When Zr2Ir2GaAl in P-6m2 is calculated with DFT-r2SCAN, the formation energy from the elements is -0.87 eV per atom.